Computed values

formula, symmetry, system, functional, remark, result
3C-SiC, -, "ruthenium atom occupying a silicon lattice site, in its lowest form at each charge", DD-r2SCAN, not checked against measurements, "relaxation volume of the defect with charge 0 5.3 Å3; slope of the defect formation energy versus biaxial strain in the (001) plane (tensile positive) for charge state 0 -105 meV/%; strain coefficient of the formation energy for uniaxial stress along [110], tension positive, charge state q = 0 -56 meV/%"
diamond cubic Si, Fd-3m, "Al on Si's site next to interstitial Cu, in its lowest form at each charge", DFT-HSE06, -, "relaxation volume of the defect with charge 0 10.4 Å3; slope of the defect formation energy versus biaxial strain in the (001) plane (tensile positive) for charge state 0 -80 meV/%; strain sensitivity of the defect formation energy under [110] uniaxial tensile stress, signed minimum over orientations (q = 0) -46 meV/%; strain derivative of the defect formation energy for uniaxial stress along [110] (tensile strain positive), charge state 0, maximum over defect orientations -28 meV/%"
hexagonal GaN, -, "boron–lithium complex (B_Ga–Li_i), in its lowest form at each charge", DFT-HSE06, not checked against measurements, "charge-state +1 relaxation volume, Fermi level pinned to the valence band edge -8.3 Å3; relaxation volume (charge state +1, electron reservoir at the CBM) -2.2 Å3; dE_f/dε_∥ ((001) biaxial strain, tension positive, charge state +1, EF = E_VBM) 142 meV/%; lowest slope of formation energy vs. tensile strain among defect orientations, uniaxial stress along [100], charge +1, Fermi level at the valence band maximum 39 meV/%; strain coefficient of the formation energy (tension positive) for uniaxial loading along [100] with free lateral relaxation, most positive over orientations, charge +1, Fermi level at EV 52 meV/%"
monoclinic HfO2, P21/c, "vacancy of O next to a vacancy of O, in its lowest form at each charge", DD-r2SCAN, the pair may not be bound; not checked against measurements, "charge-state +3 relaxation volume, Fermi level pinned to the valence band edge -1.6 Å3; relaxation volume (charge state +3, electron reservoir at the CBM) 2.2 Å3"